| compound | space group | system | functional | remark | result |
|---|---|---|---|---|---|
| Ti4RhAg | P4/mmm | - | r2SCAN | - | density of states N(E) averaged over approximately E_F ± 0.2 eV 0.549 states/eV per atom |
| CaGe2P2 | R-3m | - | rVV10 | - | density of states N(E) averaged over approximately E_F ± 0.2 eV 0.060 states/eV per atom; arithmetic mean of the Voigt and Reuss shear moduli 35.50 GPa; E_VRH 85.50 GPa; elastic constant C11 117.8 GPa; elastic constant C12 32.43 GPa; elastic constant C13 24.69 GPa |
| TiTaMn | I4mm | (110) surface, 10.7 Å film | BEEF-vdW | - | density of states N(E) averaged over approximately E_F ± 0.2 eV 0.823 states/eV per atom |
| LaCrAs2 (lanthanum chromium arsenide) | R-3m | (11-20) surface plane, film thickness 8.0 Å | HSE06 | - | density of states N(E) averaged over approximately E_F ± 0.2 eV 0.181 states/eV per atom; spin polarization around the Fermi energy 63.10 %; maximum site-projected spin moment 3.552 μ_B |
| Hf2Ni4ZnAl | P-3m1 | (11-20) surface, 10.1 Å film | HSE03 | - | density of states N(E) averaged over approximately E_F ± 0.2 eV 0.511 states/eV per atom |
| Fe5Pt5Pd2 intermetallic | - | (100) film, roughly 12 angstroms thick, using the ordered phase's crystallographic axes, outermost iron atoms replaced by manganese | r2SCAN | - | density of states N(E) averaged over approximately E_F ± 0.2 eV 0.702 states/eV per atom; spin polarization around the Fermi energy -44.21 %; maximum site-projected spin moment 4.204 μ_B |
| PtNiZn3 intermetallic | C2/c | (001) surface plane, film thickness 8.6 Å | LDA | - | density of states N(E) averaged over approximately E_F ± 0.2 eV 0.400 states/eV per atom |
| LaRuSn intermetallic | C2/m | - | r²SCAN+SOC | - | density of states N(E) averaged over approximately E_F ± 0.2 eV 0.398 states/eV per atom |
| SnSeTe | Pnma | (010) surface, 4.0 Å film | WC | doubtful | density of states N(E) averaged over approximately E_F ± 0.2 eV 0.846 states/eV per atom |
| SrMgPd intermetallic | - | (100) film, ~8 Å thick, outermost Pd replaced by Au | r2SCAN | doubtful | density of states N(E) averaged over approximately E_F ± 0.2 eV 0.507 states/eV per atom |
| Ti6ZnAs2 (titanium zinc arsenide) | P-62m | - | HSE12s | - | density of states N(E) averaged over approximately E_F ± 0.2 eV 0.584 states/eV per atom |
| Hf4AlC2Se(11-20) slab | P-6m2 | film thickness 6.6 Å | r2SCAN | - | density of states N(E) averaged over approximately E_F ± 0.2 eV 0.519 states/eV per atom |